Calculated properties

A Ga atom (bonded to 4 O at 1.84 to 1.94 Å) in amorphous In-Ga-Zn-O (In:Ga:Zn = 1:4:1) (defect-free, quenched sample 8) was studied in r2SCAN meta-GGA (remark: such values missed their lab check; a learned potential made the glass), where its quadrupole coupling C_Q of ⁷¹Ga equals -12.9 MHz and its field-gradient asymmetry η equals 0.75.
Within ωB97X-D3(BJ), the gas-phase reaction MoO2(acac)2 + SiH(NH2)3 → MoH(O)(OSi(NH2)3)(acac)2 (second reactant: a molecular model of a hydride on nitride; surface modeled: silicon nitride; acac: acetylacetonate) is found to have a Hirshfeld charge on the Mo in the first reactant of 0.93 e, a Si-H distance (reacting bond in the second reactant) of 1.49 Å, a Si-H Mayer bond order (reacting bond in the second reactant) of 0.95 and a Hirshfeld charge on the Si in the second reactant of 0.42 e.
An O atom (bonded to 2 Ga and 1 Zn at 1.88 to 1.95 Å) in amorphous In-Ga-Zn oxide (In:Ga:Zn = 1:2:1) (defect-free, quenched sample 7) was studied in HSE06 on r2SCAN geometries (remark: such values missed their lab check; a learned potential made the glass), where its quadrupole coupling C_Q of ¹⁷O equals 5.70 MHz.
The band of the twist of GeH2 bonded to Ge and Si (one mode per cell) at the reacting site after the step Ge2H6(g) → Ge2H5* + H* (at two bonded surface atoms (bare Si and bare Si)) on H-terminated Si(110) (apart from the reaction site) (1.3 nm² cell) was studied in rev-vdW-DF2 (remark: the product may have lower forms), where its harmonic wavenumber equals 619 cm-1.
Within r2SCAN meta-GGA, an extra C atom in amorphous MoN (in one cell, at the most stable site, with nearby atoms Mo 2.02, Mo 2.07, Mo 2.07, Mo 2.12, Mo 2.16 Å away) (remark: a most stable site has a host atom moved to another place, and a lower one may have been missed; a learned potential made the glass) is found to have a Bader charge of C of -1.29 e, a rough partial volume of C of 3.7 Å³ and a largest displacement of a host atom (one of N) of 2.80 Å.
gaseous SbEt3 (name: triethylantimony) was studied in G0W0@ωB97X-D3(BJ)//ωB97X-D3(BJ), where its binding energy of occupied level 1 (counted from the highest, with levels of like energy grouped) equals 8.2 eV.
Within ωB97M-V//r2SCAN+rVV10, the reaction O-H* + Ti(NMe2)4 → O-Ti(NMe2)3* + HNMe2 (first ligand exchange) on GaN(0001) surface with OH on three out of every four top Ga atoms and H₂O on the fourth (1.05 nm² cell) (remark: r2SCAN+rVV10 missed its lab check on barriers; a higher saddle may lie on the way; includes a rearrangement after desorption; other bonds change too; the polar slab has an unscreened field; the saddle covers only a later part of the step; the saddle may be that of another motion) is found to have an overall barrier (largest rise from any state to a later one, desorption included) of 0.06 eV.
A La–vacancy defect pair (La_Zr–V_O) in monoclinic O₂Zr (charge +2, spin 1/2, on the O site with 3 Zr at a mean 2.09 Å, about C1 symmetry, nucleus: Zr with 7 O at 2.04 to 2.25 Å, 2.21 Å from the atom with the most spin) was studied in PBEsol on HSE06 geometries, where its quadrupole coupling eQVzz/h of ⁹¹Zr equals 23.1 MHz and its net spin on the atom (in its Voronoi cell) equals -0.011 electrons.